Simulation summary

Within r2SCAN+U+rVV10, Cl6 Rb1 Ti2 [#12] is found to have a total magnetic moment per atom of 0.33 μB/atom.
Al4 La3 Ni4 [#217] was studied in r2SCAN, where its density of states at the Fermi level equals 0.53 per eV per atom.